Compound & Symmetry & System & Theory & Remark & Result \\
\hline
Sn2Ge2SeTe3 & R3m & - & r2SCAN+rVV10+SOC & - & calculated band gap 0.3 eV \\
Li₃Ti₃Ir₃SnSi₂ & #44 & +1.5% biaxial strain in the (100) plane & DFT (PBEsol) & - & lowest zone-center optical phonon frequency (negative if imaginary) 97.38 cm-1 \\
hafnium vanadium nitride HfVN₂ & #141 & - & DFT (PBEsol) & not the ground state & ΔE_f -1.4 eV atom⁻¹ \\
InAl₃N₂As₂ & #156 & - & DFT-LDA & without LO-TO splitting & top zone-centre optical mode 677 cm-1 \\
β-BaHfP₂O₈ & - & +0.75% biaxial strain in the (0001) plane & r2SCAN meta-GGA & - & out-of-plane strain normal to (0001) -0.533 % \\
Ti3NbAl4 & C2/m & - & HISS & - & calculated band gap 0.0 eV \\
K2TeO4 & I4/mmm & - & r2SCAN meta-GGA & - & calculated band gap 1.9 eV \\
Hf₂NbS₃Te₃ & #156 & - & r2SCAN+rVV10 & without LO-TO splitting & top zone-centre optical mode 317 cm-1 \\
YNi2P2 & P-3m1 & - & PET-OMat-S (machine-learned potential) & - & ΔE_f -1.0 eV atom⁻¹ \\
La₄S₂TeSeH₄ & #12 & - & LDA (VWN) & - & calculated band gap 1.8 eV \\
Ga₂AlP₂As & #119 & at 3 GPa & WC & - & atomic volume 21 Å³/atom \\
BaCrNiAs2 & I-4m2 & +3.6% biaxial strain in the (100) plane, other dimensions held & PBEsol+DMFT & - & largest screened d-shell local moment in the paramagnetic phase 2.624 Bohr magnetons; max. instantaneous d moment 3.193 Bohr magnetons \\